According to Meep, on r2SCAN, Fe6CoSi (space group R-3m) has an extinction ratio of the wire-grid polariser at a wavelength of 193 nm of 18.1 dB and a wire-grid polarizer transmittance at 193 nm of 27 %.

According to Meep, on r2SCAN with the gap of HSE06, Al2Mo3O12 (space group Pbcn) (gap: HSE06, wavelength: 193, period: 100, width: 30, height: 100) has an extinction ratio of the wire-grid polariser at a wavelength of 193 nm of 27.8 dB and a wire-grid polarizer transmittance at 193 nm of 42 %.

At the Meep, on r2SCAN+rVV10 with the gap of HSE06 level, MoTe4Br (space group P-1) shows an extinction ratio of the wire-grid polariser at a wavelength of 193 nm of 17.7 dB and a wire-grid polarizer transmittance at 193 nm of 26 %.

At the Meep, on r2SCAN level, Ni4CaO6 (space group Cmcm) shows an extinction ratio of the wire-grid polariser at a wavelength of 193 nm of 13.4 dB and a wire-grid polarizer transmittance at 193 nm of 35 %.

According to Meep, on r2SCAN+rVV10, AlSb (aluminum antimonide) (space group P63/mmc) has an extinction ratio of the wire-grid polariser at a wavelength of 193 nm of 9.5 dB and a wire-grid polarizer transmittance at 193 nm of 29 %.

According to Meep, on r2SCAN+rVV10, La4Bi3Te (space group I4/mmm) has an extinction ratio of the wire-grid polariser at a wavelength of 193 nm of 16.8 dB and a wire-grid polarizer transmittance at 193 nm of 30 %.

According to Meep, on r2SCAN+rVV10, Sn2Pt2Mg (space group Pmmn) has an extinction ratio of the wire-grid polariser at a wavelength of 193 nm of 18.4 dB and a wire-grid polarizer transmittance at 193 nm of 28 %.

At the Meep, on r2SCAN level, Zn2Ca3Ge3 (space group Cmcm) shows an extinction ratio of the wire-grid polariser at a wavelength of 193 nm of 13.9 dB and a wire-grid polarizer transmittance at 193 nm of 27 %.

At the Meep, on r2SCAN level, YMg4Cu (space group Cmmm) shows an extinction ratio of the wire-grid polariser at a wavelength of 193 nm of 0.9 dB and a wire-grid polarizer transmittance at 193 nm of 19 %.

At the Meep, on r2SCAN+rVV10 level, Sb4As3 (space group R-3m) shows an extinction ratio of the wire-grid polariser at a wavelength of 193 nm of 9.8 dB and a wire-grid polarizer transmittance at 193 nm of 28 %.

According to Meep, on r2SCAN+U with the gap of G₀W₀@r2SCAN, Cr2Ta2O11 (space group P21/m) (gap: G0W0, wavelength: 193, period: 100, width: 30, height: 150) has an extinction ratio of the wire-grid polariser at a wavelength of 193 nm of 37.4 dB and a wire-grid polarizer transmittance at 193 nm of 26 %.

At the Meep, on r2SCAN level, Ti3GaC (space group Pm-3m) shows an extinction ratio of the wire-grid polariser at a wavelength of 193 nm of 16.5 dB and a wire-grid polarizer transmittance at 193 nm of 34 %.

According to Meep, on r2SCAN+U with the gap of HSE06, NASICON-type vanadium(III) sulfate has an extinction ratio of the wire-grid polariser at a wavelength of 193 nm of 5.2 dB and a wire-grid polarizer transmittance at 193 nm of 69 %.

At the Meep, on r2SCAN level, Co2Fe9 (space group C2/m) (gap: HSE06, wavelength: 193, period: 100, width: 30, height: 150) shows an extinction ratio of the wire-grid polariser at a wavelength of 193 nm of 6.7 dB and a wire-grid polarizer transmittance at 193 nm of 22 %.

According to Meep, on r2SCAN with the gap of HSE06, BiSrBaSbO6 (space group R3) has an extinction ratio of the wire-grid polariser at a wavelength of 193 nm of 23.2 dB and a wire-grid polarizer transmittance at 193 nm of 34 %.

According to Meep, on r2SCAN with the gap of HSE06, OsPr6O12 (space group R-3) has an extinction ratio of the wire-grid polariser at a wavelength of 193 nm of 7.9 dB and a wire-grid polarizer transmittance at 193 nm of 58 %.